{"formula": "trigonal YOF", "case": "Si(O) center", "xc": "r2SCAN", "remark": "this charge state isn't settled", "distance from the Si atom to its nearest neighbour, Y (charge -4) [Å]": 2.53, "displacement of the Si atom from the lattice site (charge -4) [Å]": 0.64}